Simulation summary

Q: What does r²SCAN+D3(BJ) give for trigonal WVS3Se [P3m1, no. 156] ((0001) biaxial strain, ε = +0.5%)?
A: The electronic density of states near the Fermi level (within about 0.2 eV) is 0.231 states/eV per atom, the spin polarisation near the Fermi level is -64.78 %, the largest single-site spin moment (m_max) is 0.947 μ_B, the elastic strain energy is 0.757 meV per atom and the mean in-plane stress σ_∥ (positive = tensile) is 1.262 GPa.

Q: What does DFT (PBEsol) give for cubic CdRhPdZn [F-43m, no. 216]?
A: The electronic density of states near the Fermi level (within about 0.2 eV) is 0.238 states/eV per atom, the mean Fermi velocity ⟨v_F⟩ is 7.548 10⁵ m/s, the isotropic shear modulus μ (Hill approximation) is 55.60 GPa, the aggregate Young's modulus Y (VRH) is 150.0 GPa, the C11 is 210.3 GPa and the C12 is 143.4 GPa.

Q: What does HSE06 hybrid DFT give for marcasite-type ruthenium dinitride (+3% strain applied along the [001] axis)?
A: The electronic density of states near the Fermi level (within about 0.2 eV) is 0.210 states/eV per atom, the elastic strain energy is 7.861 meV per atom and the tension-positive uniaxial stress is 10.27 GPa.

Task: estimate the HISS result for cubic Sc2IrAg [Fm-3m, no. 225].
Answer: electronic density of states near the Fermi level (within about 0.2 eV) 0.396 states/eV per atom and mean Fermi velocity ⟨v_F⟩ 6.354 10⁵ m/s

Task: estimate the r²SCAN+SOC result for cubic HfZn7 [Fm-3m, no. 225].
Answer: electronic density of states near the Fermi level (within about 0.2 eV) 0.542 states/eV per atom

Q: What does HSE06 hybrid DFT give for orthorhombic Ti5Ge [Cmmm, no. 65] (cell parameters taken from Ti5Sn)?
A: The electronic density of states near the Fermi level (within about 0.2 eV) is 0.640 states/eV per atom.

Q: What does HISS give for rhombohedral Nb2B [R3m, no. 160]?
A: The electronic density of states near the Fermi level (within about 0.2 eV) is 0.466 states/eV per atom.

Q: What does WC give for Sr2CuO2F2 [I4/mmm]?
A: The electronic density of states near the Fermi level (within about 0.2 eV) is 0.103 states/eV per atom.

Q: What does optB88-vdW give for ScCuZn2 [Fm-3m]?
A: The electronic density of states near the Fermi level (within about 0.2 eV) is 0.385 states/eV per atom and the mean Fermi velocity ⟨v_F⟩ is 5.501 10⁵ m/s.

Q: What does BEEF-vdW give for rhombohedral LaBiRuAlO6 [R3, no. 146] (pressurized to 12 GPa)?
A: The electronic density of states near the Fermi level (within about 0.2 eV) is 0.435 states/eV per atom, the spin polarisation near the Fermi level is -94.04 % and the largest single-site spin moment (m_max) is 0.724 μ_B.

Task: estimate the r2SCAN meta-GGA result for tetragonal CaHfGa [P4/nmm, no. 129].
Answer: electronic density of states near the Fermi level (within about 0.2 eV) 0.609 states/eV per atom, unscreened plasma energy averaged over polarisation directions 2.881 eV, unscreened plasma energy in the basal plane 3.355 eV, Drude ħω_p (c-axis component) 1.546 eV, ⟨ρλ⟩ (orientational average) 22.04 10⁻¹⁶ Ω m² and ρλ perpendicular to the c-axis 16.45 10⁻¹⁶ Ω m²

Q: What does DFT-LDA give for cubic YHfInGa [F-43m, no. 216]?
A: The electronic density of states near the Fermi level (within about 0.2 eV) is 0.995 states/eV per atom and the mean Fermi velocity ⟨v_F⟩ is 3.593 10⁵ m/s.

Q: What does DFT-LDA give for trigonal CaScAu2Ga2 [P-3m1, no. 164] (pressurized to 8 GPa)?
A: The electronic density of states near the Fermi level (within about 0.2 eV) is 0.367 states/eV per atom.

Task: estimate the r2SCAN meta-GGA result for Ta2Pd3Ag [P4mm].
Answer: electronic density of states near the Fermi level (within about 0.2 eV) 0.533 states/eV per atom, unscreened plasma energy averaged over polarisation directions 3.091 eV, unscreened plasma energy in the basal plane 3.372 eV, Drude ħω_p (c-axis component) 2.432 eV, ⟨ρλ⟩ (orientational average) 21.16 10⁻¹⁶ Ω m² and ρλ perpendicular to the c-axis 17.09 10⁻¹⁶ Ω m²

Q: What does optPBE-vdW give for tetragonal ScNi2Si2 [I4/mmm, no. 139]?
A: The electronic density of states near the Fermi level (within about 0.2 eV) is 0.701 states/eV per atom.

Task: estimate the optB88-vdW result for monoclinic CdBiP [C2, no. 5] (cell parameters taken from CdSbP).
Answer: electronic density of states near the Fermi level (within about 0.2 eV) 0.058 states/eV per atom

Q: What does HSE06 hybrid DFT give for tetragonal TiRhCuSi2 [I-4m2, no. 119] (cell parameters taken from ZrRhCuSi2)?
A: The electronic density of states near the Fermi level (within about 0.2 eV) is 0.399 states/eV per atom.

Q: What does GFN1-xTB (tight binding) give for Ge3Si2C [P3m1] (+1% biaxial strain in the (10-10) plane, other dimensions held)?
A: The electronic density of states near the Fermi level (within about 0.2 eV) is 0.136 states/eV per atom, the elastic strain energy is 2.311 meV per atom and the mean in-plane stress σ_∥ (positive = tensile) is 1.868 GPa.

Task: estimate the rMS-RPBEl result for tetragonal Hf2IrAg [P4/mmm, no. 123].
Answer: electronic density of states near the Fermi level (within about 0.2 eV) 0.712 states/eV per atom and mean Fermi velocity ⟨v_F⟩ 4.010 10⁵ m/s

Task: estimate the DFT-LDA result for tetragonal BaZnGa2Al [I-4m2, no. 119] (+2% strain applied along the [001] axis).
Answer: electronic density of states near the Fermi level (within about 0.2 eV) 0.302 states/eV per atom, elastic strain energy 1.787 meV per atom and tension-positive uniaxial stress 1.403 GPa

Task: estimate the r2SCAN meta-GGA result for hexagonal Cu3Al [P6_3/mmc, no. 194].
Answer: electronic density of states near the Fermi level (within about 0.2 eV) 0.303 states/eV per atom and total-energy difference E − E_Fm-3m -14.19 meV per atom

Task: estimate the r2SCAN meta-GGA result for rhombohedral Hf2InN [R3m, no. 160].
Answer: electronic density of states near the Fermi level (within about 0.2 eV) 0.339 states/eV per atom, mean Fermi velocity ⟨v_F⟩ 5.321 10⁵ m/s, unscreened plasma energy averaged over polarisation directions 4.053 eV, unscreened plasma energy in the basal plane 4.440 eV, Drude ħω_p (c-axis component) 3.141 eV and ⟨ρλ⟩ (orientational average) 17.25 10⁻¹⁶ Ω m²

Task: estimate the r²SCAN-L result for hcp potassium metal.
Answer: electronic density of states near the Fermi level (within about 0.2 eV) 0.764 states/eV per atom and mean Fermi velocity ⟨v_F⟩ 7.808 10⁵ m/s

Task: estimate the r²SCAN+SOC result for cubic HfAuCu4 [F-43m, no. 216] (pressurized to 4 GPa).
Answer: electronic density of states near the Fermi level (within about 0.2 eV) 0.500 states/eV per atom

Q: What does DFT (PBEsol) give for La3NiAg2 [P4/mmm]?
A: The electronic density of states near the Fermi level (within about 0.2 eV) is 1.077 states/eV per atom, the isotropic shear modulus μ (Hill approximation) is 11.22 GPa, the aggregate Young's modulus Y (VRH) is 31.72 GPa, the C11 is 74.35 GPa, the C12 is 51.91 GPa and the C13 is 55.38 GPa.

Q: What does r2SCAN meta-GGA give for LaAg2Al2 [I4/mmm] (+2% uniaxial strain along [110])?
A: The electronic density of states near the Fermi level (within about 0.2 eV) is 0.538 states/eV per atom, the elastic strain energy is 1.717 meV per atom and the tension-positive uniaxial stress is 1.281 GPa.

Q: What does r²SCAN+SOC give for rhombohedral Si5CGe4 [R3m, no. 160] (-1% strain applied along the [0001] axis)?
A: The electronic density of states near the Fermi level (within about 0.2 eV) is 0.050 states/eV per atom.

Task: estimate the DFT-LDA result for orthorhombic CuGe2P3 [Imm2, no. 44].
Answer: electronic density of states near the Fermi level (within about 0.2 eV) 0.073 states/eV per atom

Task: estimate the rSCAN result for rhombohedral Hf2SnN [R-3m, no. 166].
Answer: electronic density of states near the Fermi level (within about 0.2 eV) 0.494 states/eV per atom and mean Fermi velocity ⟨v_F⟩ 5.950 10⁵ m/s

Q: What does DFT (PBEsol) give for tetragonal WPt3Zn2 [P4/mmm, no. 123]?
A: The electronic density of states near the Fermi level (within about 0.2 eV) is 0.404 states/eV per atom, the isotropic shear modulus μ (Hill approximation) is 97.98 GPa, the aggregate Young's modulus Y (VRH) is 257.1 GPa, the C11 is 434.4 GPa, the C12 is 92.43 GPa and the C13 is 174.0 GPa.

Task: estimate the HSE06 hybrid DFT result for tetragonal Hf2AgIn [P4/mmm, no. 123].
Answer: electronic density of states near the Fermi level (within about 0.2 eV) 0.655 states/eV per atom, mean Fermi velocity ⟨v_F⟩ 4.359 10⁵ m/s, isotropic shear modulus μ (Hill approximation) 43.24 GPa, aggregate Young's modulus Y (VRH) 114.5 GPa, C11 145.8 GPa and C12 89.53 GPa

Task: estimate the WC result for hexagonal FeGa2Si [P6_3/mmc, no. 194].
Answer: electronic density of states near the Fermi level (within about 0.2 eV) 0.406 states/eV per atom